Simulation summary

Task: estimate the SevenNet-l3i5 (machine-learned potential) result for orthorhombic NbTaV in No. 74 (under +1.5% shear between [100] and [001]).
Answer: lowest optical phonon at the zone centre (negative if imaginary) 74.11 cm⁻¹

Q: What does PET-OMat-S (machine-learned potential) give for WC-type zirconium monotelluride (biaxially strained by +0.8% in the (10-10) plane)?
A: The lowest optical phonon at the zone centre (negative if imaginary) is 199.6 cm⁻¹.

Task: estimate the DFT-HSE06 result for tetragonal La₂Zn in No. 123.
Answer: lowest optical phonon at the zone centre (negative if imaginary) 51.41 cm⁻¹

Q: What does DFT-r2SCAN give for rhombohedral AsMgO₃ in No. 148 (remark: doubtful: two programs disagree under PBEsol)?
A: The lowest optical phonon at the zone centre (negative if imaginary) is -88.18 cm⁻¹.

Q: What does MACE-MPA-0 (machine-learned potential) give for orthorhombic PdV in No. 51 (uniaxially strained by -0.75% along [100])?
A: The lowest optical phonon at the zone centre (negative if imaginary) is 66.16 cm⁻¹.

Q: What does DFT-HSE06 give for rhombohedral As₂Y₃ in No. 166?
A: The lowest optical phonon at the zone centre (negative if imaginary) is 76.19 cm⁻¹.

Task: estimate the DFT-PBEsol result for hexagonal Co₂ILa₂ in No. 187.
Answer: lowest optical phonon at the zone centre (negative if imaginary) 55.49 cm⁻¹, resistivity from phonons at 300 K (in the basal plane) 71.59 μΩ cm, resistivity from phonons at 300 K (along c) 2543 μΩ cm, electron-phonon coupling constant λ 0.454 and electrons' mean free path at 300 K 2.924 nm

Task: estimate the DFT-HSE06 result for orthorhombic aluminum tetraoxycarbide in No. 36 (uniaxially strained by +0.75% along [001]).
Answer: lowest optical phonon at the zone centre (negative if imaginary) 159.0 cm⁻¹

Task: estimate the PET-OMat-S+D3(BJ) (machine-learned potential) result for monoclinic KSTl in No. 11.
Answer: lowest optical phonon at the zone centre (negative if imaginary) 45.90 cm⁻¹

Q: What does DFT-r2SCAN give for cubic C₃La₄ in No. 220?
A: The lowest optical phonon at the zone centre (negative if imaginary) is -66.61 cm⁻¹.

Task: estimate the DFT-r2SCAN result for monoclinic Cd₂Hg₂Se₅Zn in No. 8 (biaxially strained by -0.75% in the (001) plane).
Answer: lowest optical phonon at the zone centre (negative if imaginary) 18.70 cm⁻¹

Task: estimate the DFT-PBEsol result for orthorhombic B₂Ga₃Sb₅ in No. 44.
Answer: lowest optical phonon at the zone centre (negative if imaginary) 45.27 cm⁻¹

Q: What does MACE-MPA-0 (machine-learned potential) give for trigonal Au₂In₂Sb in No. 164?
A: The lowest optical phonon at the zone centre (negative if imaginary) is 44.15 cm⁻¹.

Task: estimate the PET-OMAD-S+D3(BJ) (machine-learned potential) result for monoclinic C₃IN in No. 11.
Answer: lowest optical phonon at the zone centre (negative if imaginary) 40.37 cm⁻¹

Q: What does DFT-PBEsol give for monoclinic Ga₂Na₂S₃Se in No. 5?
A: The lowest optical phonon at the zone centre (negative if imaginary) is 70.88 cm⁻¹, the mean electronic relative permittivity is 4.959 and the long-wavelength refractive index (mean over directions) is 2.227.

Task: estimate the r2SCAN+D3(BJ) result for TiSnPtSe6 in Cm.
Answer: lowest optical phonon at the zone centre (negative if imaginary) 38.98 cm⁻¹